First-principles data

Calculations on a Zn atom (bonded to 4 O; 3.81 Å from the defect) at interstitial H (charge -1; as H on metal; nearest metals Zn at 1.7 Å, Zn at 1.7 Å, Ga at 2.8 Å, Zn at 3.4 Å and Ga at 3.5 Å) in am-InGaZnO4 with HSE06 on r2SCAN geometries (remark: such values missed their lab check; a learned potential made the glass; usually not the lowest form at this charge; includes a lasting rearrangement of the glass) yield a QCC C_Q for Zn-67 of -18.6 MHz.